Computed values

Q: What does SevenNet-0 (machine-learned potential) give for SrPbSe2 [#166]?
A: The volume per atom is 30.8 A^3/atom.